At the PET-OMAD-S (machine-learned potential) level, IrAl2 (Fm-3m, #225) shows a volume of 17 Å^3/atom.

According to r2SCAN+rVV10, CoNi3Se2S2 (P-42m) (2 + 2 superlattice) has an electronic DOS in a window of about ±0.4 eV centered on the Fermi energy of 0.679 states/eV per atom, a spin polarization near the Fermi level of 27.70 %, a maximum atom-resolved spin moment of 1.609 μB and an element-resolved orbital moment for the most magnetic element of 0.044 μB.